Computed values

r2SCAN+rVV10 predicts that a surface Ge atom (bonded to 3 Si, and to Al of the adsorbate; 0.3 Å below the adsorbate-free surface's top heavy atom) beside reacted AlMe2(OiPr) (split into C4H10AlO (on Ge and Si) and CH3 (on Si)) on bare Si0.5Ge0.5(100), with buckled dimers (p(2×2)) (coverage 0.82 per nm²) (remark: one random arrangement of the alloy; other products may be lower) has a smallest bonded Ge–Si distance of 2.42 Å, a max. Ge-Si bond distance of 2.55 Å and a r(Ge_surf–Al_ads) of 2.41 Å.